DFT results

* NiSi2 (space group Fm-3m), H trapped at a vacancy of Ni, H next to 2 Si: DFT (r2SCAN) d_min(H-Si) 1.62 Å, H–vacancy distance (vacancy on the nearest ideal Ni site) 1.05 Å